Computed values

Task: estimate the rev-vdW-DF2 result for SiHCl₃ on Si-terminated TaSi₂(101̄2) (remark: this method missed its lab check; some starts fell apart, so it may be short-lived).
Answer: adsorption energy (negative if bound) -0.40 eV and formation energy (against HCl(g), SiH4(g) and H2(g)) -2.82 eV

Q: What does ωB97M-V//r2SCAN+rVV10 give for GaMe3 adsorbed on amorphous SiO2 with 4.1 F per nm² (coverage 0.69 per nm², intact) (remark: not checked against measurements; one small patch, and a learned potential made the glass; the surface is metastable, as it has a lower form)?
A: The adsorption energy (negative if bound) is -0.59 eV.

Task: estimate the RPBE//rev-vdW-DF2 result for RuF₃ on the (0001) surface of ruthenium (remark: the same calculation in rev-vdW-DF2 missed its lab check; some starts fell apart, so it may be short-lived).
Answer: adsorption energy (negative if bound) -3.20 eV and formation energy (against Ru(s), HF(g) and H2(g)) 0.57 eV

Q: What does vdW-DF2 give for adsorbed CF₄ on clean Pnma NiSi(010), with b the shortest cell edge (non-dissociative adsorption, θ = 0.89 nm⁻²) (remark: not checked against measurements; the thin slab distorts; the surface is metastable, as it has a lower form)?
A: The adsorption energy (negative if bound) is -0.16 eV.

Q: What does rev-vdW-DF2 give for CO adsorbed on Rh(111) with an O precoverage of 6.0 nm⁻² (simulation cell of 1.01 nm² in the surface plane) (remark: this method missed its lab check on clean surfaces)?
A: The adsorption energy (negative if bound) is -1.90 eV and the change in adsorption energy from the clean surface (positive if weaker) is 0.20 eV.

Task: estimate the HSE06-D3//r2SCAN+rVV10 result for WF₆ adsorbed on OH-terminated 4H-SiC(0001), with one OH on each top Si atom (non-dissociative adsorption, θ = 1.02 nm⁻²) (remark: not checked against measurements; an idealized termination).
Answer: adsorption energy (negative if bound) -0.33 eV

Task: estimate the r2SCAN+rVV10//rev-vdW-DF2 result for Ti(C₆H₆)₂(ads) on TiSi₂(111) (C54 phase, Si termination) with a precoverage of 17.6 Si/nm² (simulation cell of 1.82 nm² in the surface plane) (remark: the same calculation in rev-vdW-DF2 missed its lab check on clean surfaces; the layer is metastable).
Answer: adsorption energy (negative if bound) -1.58 eV and change in adsorption energy from the clean surface (positive if weaker) -0.42 eV

Task: estimate the RPA+rSE@PBEsol//r2SCAN+rVV10 result for H2S adsorbed on bare InP(110) (coverage 0.68 per nm², intact) (remark: this method missed its lab check).
Answer: adsorption energy (negative if bound) -0.76 eV

Q: What does r2SCAN+rVV10//rev-vdW-DF2 give for F* on Mo(110) with 10.7 pre-adsorbed C* per nm² (simulation cell of 1.12 nm² in the surface plane) (remark: the same calculation in rev-vdW-DF2 missed its lab check on clean surfaces; the surface itself rearranges; the layer rearranges into a lower form than its reference; may include a further rebuilding of the surface)?
A: The adsorption energy (negative if bound) is -5.61 eV and the change in adsorption energy from the clean surface (positive if weaker) is -0.47 eV.

Q: What does HSE06-D3//r2SCAN+rVV10 give for HF adsorbed on Si(100)-(2×1) with one OH and one H per dimer, all OH on the same side of the row (non-dissociative adsorption, θ = 0.85 nm⁻²) (remark: not checked against measurements)?
A: The adsorption energy (negative if bound) is -0.69 eV.

Q: What does vdW-DF2 give for trifluoroacetylacetone (enol) adsorbed on Ir(111), with a quarter layer of O in fcc hollows (2×2) (non-dissociative adsorption, θ = 0.98 nm⁻²) (remark: not checked against measurements; a bond of the surface opens)?
A: The adsorption energy (negative if bound) is -0.48 eV.

Q: What does rev-vdW-DF2 give for ZrCp(NMe2)3 adsorbed on θ-TaN(0001), with a full layer of NH in the places of the next N (non-dissociative adsorption, θ = 1.12 nm⁻²) (remark: not checked against measurements; an idealized termination)?
A: The adsorption energy (negative if bound) is -0.83 eV.

Task: estimate the RPBE//rev-vdW-DF2 result for Al(N(CH₃)₂)2(2,4-pentanedionate) adsorbed on a (110)-oriented RhAl substrate with a mixed Al/Rh terminating layer (acac: acetylacetonate) (remark: the same calculation in rev-vdW-DF2 missed its lab check).
Answer: adsorption energy (negative if bound) 0.57 eV and formation energy (against Al(s), CH4(g), H2O(g), NH3(g) and H2(g)) 9.44 eV

Task: estimate the r2SCAN+rVV10//rev-vdW-DF2 result for CH2NH adsorbed on Al-terminated Al3Ti(110) (remark: the same calculation in rev-vdW-DF2 missed its lab check).
Answer: adsorption energy (negative if bound) -1.67 eV and formation energy (against CH4(g), NH3(g) and H2(g)) 1.01 eV

Q: What does RPBE-D3//r2SCAN+rVV10 give for SnBr₄ adsorbed on the hydroxylated (0001) surface of α-Al₂O₃, with 15.3 bridging OH groups per nm² (non-dissociative adsorption, θ = 0.73 nm⁻²) (remark: not checked against measurements; a bond of the surface opens)?
A: The adsorption energy (negative if bound) is -0.76 eV.

Q: What does RPA@PBEsol//r2SCAN+rVV10 give for H2S adsorbed on hydroxylated hexagonal La2O3(0001), with 10.0 OH per nm² (coverage 0.83 per nm², intact) (remark: not checked against measurements; one of several forms of this termination; the surface is metastable, as it has a lower form; at best metastable, as a reacted form is lower in r2SCAN+rVV10)?
A: The adsorption energy (negative if bound) is -0.31 eV.

Q: What does ωB97M-V//r2SCAN+rVV10 give for Ru(EtCp)2 adsorbed on hydroxylated anatase TiO2(001), with 4.7 terminal OH per nm² (non-dissociative adsorption, θ = 0.78 nm⁻²) (remark: not checked against measurements; the real surface's reconstruction is left out)?
A: The adsorption energy (negative if bound) is -1.09 eV.

Q: What does r2SCAN+rVV10//rev-vdW-DF2 give for Al(N(CH₃)₂)Cl₂ adsorbed on Al-terminated RuAl(100) (remark: the same calculation in rev-vdW-DF2 missed its lab check)?
A: The adsorption energy (negative if bound) is -3.06 eV and the formation energy (against Al(s), CH4(g), NH3(g), HCl(g) and H2(g)) is -3.43 eV.

Task: estimate the RPBE-D3//r2SCAN+rVV10 result for CO/GaN(0001) with OH and H₂O on the top-layer Ga atoms in a 3:1 ratio (non-dissociative adsorption, θ = 0.95 nm⁻²) (remark: not checked against measurements; the slab has an unscreened polarization field; the surface is metastable, as it has a lower form; at best metastable, as a reacted form is lower in r2SCAN+rVV10).
Answer: adsorption energy (negative if bound) -0.18 eV

Task: estimate the rev-vdW-DF2//r2SCAN+rVV10 result for NH₃ on the hydroxylated (001) facet of monoclinic-phase ZrO₂ bearing 7.5 bridging OH nm⁻² (non-dissociative adsorption, θ = 0.93 nm⁻²) (remark: not checked against measurements).
Answer: adsorption energy (negative if bound) -0.99 eV

Q: What does RPBE-D3//r2SCAN+rVV10 give for Sn(NMe2)4 adsorbed on β-Si3N4(0001) with 6.0 OH and 6.0 NH per nm² (non-dissociative adsorption, θ = 0.67 nm⁻²) (remark: not checked against measurements; the surface is metastable, as it has a lower form)?
A: The adsorption energy (negative if bound) is -1.17 eV.

Task: estimate the r2SCAN+rVV10 result for MeNH2 adsorbed on fluorinated monoclinic HfO2(-111), with 18.3 F per nm² (non-dissociative adsorption, θ = 0.76 nm⁻²) (remark: not checked against measurements; the surface is metastable, as it has a lower form; a bond of the surface opens).
Answer: adsorption energy (negative if bound) -1.65 eV

Q: What does rev-vdW-DF2 give for CH₃CH(CH₃)NCHCHNC(CH₂)CH₃ adsorbed on the Al/Co-terminated CoAl(110) surface (remark: this method missed its lab check)?
A: The adsorption energy (negative if bound) is -3.95 eV and the formation energy (against CH4(g), NH3(g) and H2(g)) is 5.67 eV.

Task: estimate the optB88-vdW//rev-vdW-DF2 result for AlI₃/θ-CuAl₂(001) (Al-terminated) (remark: the same calculation in rev-vdW-DF2 missed its lab check; some starts fell apart, so it may be short-lived).
Answer: adsorption energy (negative if bound) -2.28 eV and formation energy (against Al(s), HI(g) and H2(g)) -5.23 eV